{"compound": "PtPd5Ag4", "space_group": "P4/mmm", "method": "DFT-HSE06", "remark": "doubtful", "density of states within about 0.2 eV of the Fermi level [states/eV per atom]": 0.530}
{"compound": "La5Ag3", "space_group": "P4/mmm", "system": "(110) surface, 10.6 Å film", "method": "HSEsol", "density of states within about 0.2 eV of the Fermi level [states/eV per atom]": 0.896}
{"compound": "NbIr4Al5 (1 0 1)", "space_group": "P4/mmm", "system": "8.7 Å thick layer", "method": "rev-vdW-DF2", "density of states within about 0.2 eV of the Fermi level [states/eV per atom]": 0.420}
{"compound": "Cs2NaTiBr6", "space_group": "Fm-3m", "system": "(110) surface, 7.7 Å film", "method": "DFT (LDA)", "density of states within about 0.2 eV of the Fermi level [states/eV per atom]": 0.732, "spin polarisation near the Fermi level [%]": 100, "largest spin moment on one atom [μB]": 0.985}
{"compound": "WMo2Ge6", "space_group": "Immm", "system": "(010) surface, 8.2 Å film", "method": "HSEsol", "density of states within about 0.2 eV of the Fermi level [states/eV per atom]": 0.429}
{"compound": "Sc2GaSn3", "system": "(001)-oriented film, ~8 Å thick, indexed on the ordered crystal's axes", "method": "DFT-r2SCAN", "remark": "doubtful", "density of states within about 0.2 eV of the Fermi level [states/eV per atom]": 0.666}
{"compound": "Ca2MgNi2 (1 0 0)", "space_group": "Immm", "system": "12.4 Å thick layer", "method": "DFT-r2SCAN", "density of states within about 0.2 eV of the Fermi level [states/eV per atom]": 0.484}
{"compound": "V5Ir (1 0 0)", "space_group": "Cmmm", "system": "6.4 Å thick layer", "method": "DFT-PBEsol", "density of states within about 0.2 eV of the Fermi level [states/eV per atom]": 1.083}
{"compound": "SiTe", "space_group": "R-3m", "method": "DFT-HSE06", "density of states within about 0.2 eV of the Fermi level [states/eV per atom]": 0.089}
{"compound": "TiNb4", "space_group": "C2/m", "method": "DFT-HSE06", "density of states within about 0.2 eV of the Fermi level [states/eV per atom]": 1.122}
{"compound": "SrMgZn", "system": "(001)-oriented film, about 8 Å thick, orientation given in the ordered crystal's axes, with europium in place of the outermost strontium", "method": "LDA+U", "density of states within about 0.2 eV of the Fermi level [states/eV per atom]": 0.757, "spin polarisation near the Fermi level [%]": -2.34, "largest spin moment on one atom [μB]": 6.789}
{"compound": "Rh4NiSi2 (0001)", "space_group": "R-3m", "system": "13.1 Å thick layer", "method": "r²SCAN+rVV10", "density of states within about 0.2 eV of the Fermi level [states/eV per atom]": 0.727, "spin polarisation near the Fermi level [%]": -45.12, "largest spin moment on one atom [μB]": 0.859}